At the DFT-r2SCAN level, Mo2STe3 (space group #164) (remark: doubtful: it includes the strain energy of another functional's geometry) shows a formation energy from the elements of -0.42 eV per atom.
At the DFT (LDA) level, CdK4P2 (space group #166) shows a formation energy from the elements of -0.38 eV per atom.
At the SevenNet-0 (machine-learned potential) level, AlInPSb (space group #160) shows a formation energy from the elements of -0.22 eV per atom.
According to DFT-r2SCAN, TlGe2Sb (space group I-42d) has a formation energy from the elements of 0.21 eV per atom.
According to DFT-r2SCAN, AgAuPtTi (space group #119) has a formation energy from the elements of -0.41 eV per atom.
At the DFT-HSE06 level, Cu5Pt2Zn (space group #139) shows a formation energy from the elements of -0.30 eV per atom.
At the DFT-r2SCAN level, Pt2AgIn (space group P4/mmm) shows a formation energy from the elements of -0.37 eV per atom.
According to MACE-MPA-0 (machine-learned potential), SnPb3Se2Te2 (space group Fmm2) has a formation energy from the elements of -0.44 eV per atom.
At the DFT-HSE06 level, AuHf (space group #129) shows a formation energy from the elements of -0.56 eV per atom.
At the DFT-PBEsol level, PdTi8 (space group #139) shows a formation energy from the elements of -0.10 eV per atom.
At the DFT-r2SCAN level, Ga4YZn3 (space group #123) shows a formation energy from the elements of -0.28 eV per atom.
At the PET-OMAD-S (machine-learned potential) level, Ga7PSb6 (space group #119) shows a formation energy from the elements of -0.14 eV per atom.
At the r²SCAN+D3(BJ) level, GaAt3 (space group C2/m) shows a formation energy from the elements of -0.55 eV per atom.
At the DFT-HSE06 level, AuRhTe2 (space group #166) (remark: doubtful: it includes the strain energy of another functional's geometry) shows a formation energy from the elements of -0.43 eV per atom.
At the DFT-r2SCAN level, LaNiGe2 (space group R-3m) shows a formation energy from the elements of -0.72 eV per atom.
According to DFT-HSE06, Ge2Ir3PtSi2 (space group #38) (remark: doubtful: it includes the strain energy of another functional's geometry) has a formation energy from the elements of -0.44 eV per atom.
According to DFT (LDA), AlMgZr8 (space group #83) (remark: doubtful: it includes the strain energy of another functional's geometry) has a formation energy from the elements of -0.07 eV per atom.
At the DFT-HSE06 level, AgAu3InLa (space group #160) shows a formation energy from the elements of -0.50 eV per atom.
At the optB88-vdW level, C3Ca3Se (space group #187) shows a formation energy from the elements of -0.76 eV per atom.
According to DFT-r2SCAN, CrFe3Ir3V (space group #187) (remark: doubtful) has a formation energy from the elements of -0.20 eV per atom.
According to OFR2, AsGaInSb (space group #129) (remark: doubtful: it includes the strain energy of another functional's geometry) has a formation energy from the elements of -0.01 eV per atom.
According to DFT-PBEsol, sodium aluminum molybdate (space group #164) has a formation energy from the elements of -2.25 eV per atom.
At the DFT-HSE06 level, Cu3Mg3S4Te2 (space group #156) shows a formation energy from the elements of -0.55 eV per atom.
According to PET-OMAD-S (machine-learned potential), Cd4PbSTe4 (space group #160) has a formation energy from the elements of -0.34 eV per atom.
At the PET-OMAD-S (machine-learned potential) level, Pb3SeTe2 (space group #164) shows a formation energy from the elements of -0.42 eV per atom.
At the DFT (LDA) level, CaCs2Te2 (space group #72) (remark: doubtful: it includes the strain energy of another functional's geometry) shows a formation energy from the elements of -1.25 eV per atom.
According to DFT (LDA), Ru2Ga2Ge (space group P-3m1) has a formation energy from the elements of -0.21 eV per atom.
At the DFT-r2SCAN level, CuRuZr4 (space group #65) shows a formation energy from the elements of -0.29 eV per atom.
At the DFT-HSE06 level, AlGaIn2Te4 (space group #121) (remark: doubtful: it includes the strain energy of another functional's geometry) shows a formation energy from the elements of -0.41 eV per atom.
At the MACE-MPA-0 (machine-learned potential) level, BiIO2Zn (space group #107) shows a formation energy from the elements of -1.19 eV per atom.
According to r²SCAN+SOC, RbLaIn2Br6 (space group R3) (remark: doubtful: it includes the strain energy of another functional's geometry) has a formation energy from the elements of -1.70 eV per atom.
According to r²SCAN+SOC, Ti6MoW3Al2 (space group I4mm) has a formation energy from the elements of -0.17 eV per atom.